Computed values

| Crystal | Symmetry | Theory | Remark | Magnetic moment [μB per atom] |
|---|---|---|---|---|
| Ta3Mn2 | I4/mmm | r2SCAN | - | 0.00 |
| AgHg2InS4 | Cm | r2SCAN | - | 0.00 |
| Sr2CuCoN2 | Pmmm | r2SCAN | - | 0.00 |
| antiperovskite Fe3GaC | - | OFR2 | - | 0.00 |
| Li2Ni3F8 | C2/m | r2SCAN+U | the magnetic order is undecided | 0.46 |
| CaPrSi3 | Cmcm | r2SCAN | 4f moments left out | 0.00 |
| ZrTa2O7 | Pa-3 | HSE06 | - | 0.00 |
| Na2HgS2 | P21/c | r2SCAN+rVV10 | - | 0.00 |
| Sr4(CN2)N2 | Pnma | HSE06 | - | 0.00 |
| BaZnCl4 | Pnna | HSE06 | - | 0.00 |
| Mg2HgZn2S5 | I-4m2 | r2SCAN | - | 0.00 |
| NdPdBi | F-43m | r2SCAN | 4f moments left out | 0.00 |